Calculated properties

- α-cristobalite SiO₂(101) at a hydroxyl coverage of 4.9 nm⁻² (one OH per silanol Si), reaction Mg-O-H* + SiH3(NiPr2) → Mg-O-SiH3* + HNiPr2 (next cycle's ligand exchange; following O-H* + MgCp2 → O-Mg(C5H5)* + CpH and then O-Mg(C5H5)* + H2O → O-Mg(OH)* + CpH; the grafted Mg is bonded to two O and one OH of the surface), periodic cell with a 1.63 nm² cross section: r²SCAN+rVV10 (remark: the reference surface relaxed to a lower form; the starting fragment isn't quite the equation's; the surface rearranged as it relaxed) pre-reaction HOMO level of the slab relative to E_vac -6.63 eV, E_LUMO of the slab vs. vacuum (before the step) -1.09 eV, E_HOMO (slab, vs. vacuum, after reaction, any gas product removed) -6.88 eV, post-reaction slab LUMO (vs. vacuum, any volatile product removed) -1.36 eV
- slab of Ge(111) whose top-layer atoms are each capped with one H, etch step (*Ge)GeF3 + H2O(g) → *GeH + GeF3(OH)(g) (H2O breaking the last Ge-Ge back bond; once the site has reacted with 2 HF), periodic slab with a lateral area of 1.25 nm²: r²SCAN+rVV10 (remark: its k-points omit Γ, so the gap may be too wide) E_HOMO (slab, before reaction, vs. vacuum) -5.44 eV, energy of the lowest unoccupied state of the initial slab, referenced to vacuum -3.98 eV